Simulation summary

- structurally reorganized variant of NH2- and NH-bearing amorphous Si3N4, one impact of a neutral 50 eV Ar atom, impact at θi = 55°, aimed 1.34 Å off H lying 2.4 Å below the top and 1.36 Å off N lying 3.0 Å below the top, slab held at 0 K, depths counted downward from the highest host atom, negative above it: r2SCAN molecular dynamics (remark: one trajectory, not a mean; a learned potential made the glass) E_kin,slab(t = 26.6 fs) 3.81 eV, E_kin,slab(t = 31.4 fs) 5.85 eV, E_kin,slab(t = 43.6 fs) 7.46 eV, E_kin,slab(t = 48.8 fs) 14.99 eV, E_kin,slab(t = 83.6 fs) 13.91 eV, E_kin,slab(t = 117.3 fs) 14.50 eV
- bare (100)-oriented copper surface, surface Cu atom (bonded to 9 Cu, and to W of the adsorbate; 0.3 Å below the adsorbate-free surface's top heavy atom) beside the adsorbed product of the step WCl5 → WCl4* + Cl*, adsorbate coverage of 0.99 per nm²: r2SCAN on r2SCAN+rVV10 geometries (remark: may be in another magnetic state; the product may have lower forms) atoms-in-molecules (AIM) charge on Cu in the ground state -0.24 e, final-state partial charge on Cu from Bader analysis, including the charge of the core hole 0.22 e
- In-Ga-O in the amorphous phase (In:Ga at. ratio 1:2), O atom (bonded to 2 In and 2 Ga; 2.40 Å from the defect) at an O vacancy with one H 2.7 Å away (charge -1; as H on metal; the missing O was bonded to 1 In and 2 Ga; the metals nearest to the vacant site are Ga at 0.8 Å, In at 2.3 Å, Ga at 2.8 Å, Ga at 3.2 Å and Ga at 3.5 Å): r²SCAN (remark: not checked against measurements; a learned potential made the glass; metals trap two of the electrons, and in HSE06 such forms are almost never as stable as charge +1; without the cell's charged background, about 0.2 eV higher per unit of positive charge; with the core hole its sign may differ) ΔEB(O 1s, initial state) with respect to the pristine-film O average 0.24 eV, initial-state ΔBE(O 1s) vs. the same atom without the defect -0.46 eV
- ScAl (Pm-3m), K migration by the vacancy mechanism, on Al's site, paired with a vacancy of Al: PBEsol on r2SCAN geometries (remark: not checked against measurements; the whole cell distorts, so it may depend on the cell's size; activation energies built on it missed their lab check) 3D migration barrier 2.68 eV, E_saddle,max (solute hops) − E_min (solute–vacancy pair) 2.68 eV
- Mo3Al (No. 223), cadmium diffusion by exchange with a vacancy, substituting for Mo, as a complex with a vacant Mo site: RPBE on r2SCAN geometries (remark: the same calculation in r2SCAN missed its lab check; an upper bound) activation energy of diffusion at a fixed vacancy concentration 2.22 eV
- low quartz (silica), interstitial fluorine next to a hafnium atom occupying a silicon lattice site, spin state with total moment 0 μB for defect charge +1 and 1 μB for defect charge 0, metastable form of the defect at charge +1: HSE (remark: the same atoms are lower as another defect; one vibration describes it poorly; from an extrapolated curve; such values missed their lab check) electron–phonon coupling strength (Huang–Rhys factor) in charge state +1, from the geometry of charge state 0 44
- baddeleyite (zirconia), vacant oxygen site next to a lanthanum atom occupying a zirconium lattice site, charge -2, spin 1/2, on the O site with 3 Zr at a mean 2.09 Å, about C1 symmetry, nucleus: Zr with 6 O at 2.16 to 2.46 Å, with the most spin: PBEsol on HSE06 geometries (remark: hardly checked against measurements for such a metal; the orbital term is left out, and may be large; the isotropic part lacks core polarization) axial hyperfine parameter b of ⁹¹Zr (defined by A∥ = a + 2b) 11.0 MHz
- beta-gallium oxide (No. 12), osmium atom occupying a gallium lattice site, charge +1, spin 1, on the Ga site with 6 O at a mean 2.00 Å, about Cs symmetry, nucleus: Ga with 6 O at 1.92 to 2.09 Å, 3.11 Å from the atom with the most spin, mean of 2 alike: HSE (remark: the isotropic part lacks core polarization) gallium-69 hyperfine parameter along the principal axis of weakest coupling -12.6 MHz, gallium-69 hyperfine parameter along the principal axis of second-strongest coupling -13.8 MHz, gallium-69 hyperfine parameter along the principal axis of strongest coupling -14.1 MHz
- Si-Si bond cleavage by aqueous HF in the Si(OH)3-Si(SiH3)2GeH3 cluster model of SiGe, 3 added explicit waters, c(etchant) = 1 mol/L, along the associative path: ωB97M-V/SMD//B3LYP-D4 (remark: this method missed its lab check) ΔEel(separated reactants → product complex) -158.3 kJ mol⁻¹
- diamond cubic silicon (No. 227), substitutional selenium next to substitutional gold, charge +2, spin 1/2, about Cs symmetry, nucleus: Au with 3 Si at 2.41 to 2.43 Å and 1 Se at 2.71 Å, part of the defect, 2.41 Å from the atom with the most spin: DD-PBE0 on HSE06 geometries (remark: transition-metal guests' couplings missed their lab check) ¹⁹⁷Au Fermi contact term a_iso -31.8 MHz, ¹⁹⁷Au hyperfine anisotropy parameter (A∥ − a_iso)/2 17.0 MHz
- ruthenium (No. 194), ordered alloy with silicon at a site fraction x = 1/16 on the ruthenium sublattice, cell formula Ru15Si, SG P-6m2, charge 0: RPBE average lattice parameter a referred to the host unit cell 2.732 Å, c_avg (host-cell basis) 4.301 Å
- Pt/o-ZrO2/Pt stack in short circuit ((001)-oriented Pca2_1 film, (111)-oriented metal), 8 cation layers, mismatch taken up by straining the fcc Pt, abrupt interfaces, no domain walls, P = 0 taken at cubic fluorite: PBEsol in Quantum ESPRESSO on r2SCAN+rVV10 geometries (remark: not checked against measurements; the electrode is strained by up to 5.3%; an electrode reconstructed) through-thickness electric field in the film (positive along P, negative against it) 2.3 MV/cm